r2SCAN run on LiPtBi2 [P-3m1] finished: Fermi-level density of states g(E_F) in the presence of SOC = 0.28 per eV per atom
r2SCAN run on TiWC2 (titanium tungsten carbide) [#166] finished: Fermi-level density of states g(E_F) in the presence of SOC = 0.29 per eV per atom, E_coh (SOC) = 7.35 eV per atom